r2SCAN predicts that an additional atom of niobium in molybdenum silicide (MoSi2) in I4/mmm (having taken the site of one Mo, which it pushed off) has a Nb magnetic moment of 0 Bohr magnetons, a relaxation volume ΔV_rel of 30.6 Å³, a d_min(Nb-Si) of 2.49 Å and a d_min(Nb-Mo) of 3.22 Å.